| Crystal | Space group | Theory | States at the Fermi level per eV per atom of its element (Y 4d) | States at the Fermi level per eV per atom of its element (Co 3d) | States at the Fermi level per eV per atom of its element (Pd 4d) |
|---|---|---|---|---|---|
| Y6CoPd2 | P21/c | r²SCAN | 0.98 | 0.36 | 0.10 |